Simulation summary

Compound & Space group & Method & Result \\
\hline
V2NiRh & #123 & DFT (r2SCAN) & interband ε2 (0.5 eV) 53; interband ε2 (0.75 eV) 37; interband ε2 (1 eV) 34; interband ε2 (1.25 eV) 41; interband ε2 (1.5 eV) 49; interband ε2 (2 eV) 36 \\
TaNbRuRh & #119 & DFT (r2SCAN) & interband ε2 (0.5 eV) 46; interband ε2 (0.75 eV) 18; interband ε2 (1 eV) 12; interband ε2 (1.25 eV) 13; interband ε2 (1.5 eV) 17; interband ε2 (2 eV) 32 \\
Ag3Te & #221 & DFT (r2SCAN) & interband ε2 (0.5 eV) 0.02; interband ε2 (0.75 eV) 0.23; interband ε2 (1 eV) 3.0; interband ε2 (1.25 eV) 4.9; interband ε2 (1.5 eV) 6.3; interband ε2 (2 eV) 19 \\
La2NiPd3Sb4 & #115 & DFT (r2SCAN) & interband ε2 (3 eV) 11; interband ε2 (5 eV) 8.9 \\